Computed values

| Formula | Symmetry | Theory | Remark | Result |
|---|---|---|---|---|
| Sc3Zr3Ni2 | Cm | DFT (r2SCAN) | - | calculated density 5.38 g/cm³; E_hull (compound itself excluded from the hull) 61 meV atom⁻¹; cohesive energy of the solid 5.02 eV/atom; density of states at the Fermi energy 0.96 per eV per atom |
| GdAg7ZnSn3Te4Se8 | P1 | r²SCAN+rVV10 | - | bulk modulus B0 35 GPa |
| IrPt7Si2(101) | Pmm2 | DFT (r2SCAN) | - | specific surface energy 1.78 J/m^2 |
| KLa12Sn2MoO24 | R-3 | DFT (r2SCAN) | the magnetic order is undecided | net magnetic moment μ 0.07 μB per atom |